Calculated properties

formula; symmetry; case; method; remark; result
LaTi2Ir2; I4/mmm; neutral Ir vacancy (V_{Ir}), 25-atom cell; DFT (PBEsol); -; density of states within about 0.4 eV of the Fermi energy 0.976 states/eV per atom
Cr9Ru4; R-3m; Mn substituting for Ru (16-fold site), 1 in 16; r²SCAN+rVV10; doubtful; "density of states within about 0.4 eV of the Fermi energy 0.995 states/eV per atom; electron spin polarization in an energy window around E_F -4.41 %; net spin magnetisation per cell 2.684 Bohr magnetons; largest local magnetic moment (spin contribution) 3.553 Bohr magnetons"